Simulation summary

[DFT-PBEsol] 4H-silicon carbide, Hf substituting for Si, 4H polytype, quasi-cubic (k) Si site, neutral (remark: from a small supercell, whose images affect the defect strongly): interatomic separation r(Hf-C) for the 3 C atoms closest to Hf = 2.08 Å, k_stretch(Hf–C) for the 3 nearest C atoms = 15.5 eV/Å², 4th shortest Hf–C interatomic distance = 2.11 Å, bond-stretching force constant k between Hf and its 4th closest C atom = 13.5 eV/Å²